DFT results

Task: estimate the r2SCAN result for InY6P2Se3 [C2/m, #12].
Answer: average interband ε₂ between 800 and 2500 nm 15

Task: estimate the r2SCAN result for Ru2BaBP [I4mm, #107].
Answer: average interband ε₂ between 800 and 2500 nm 16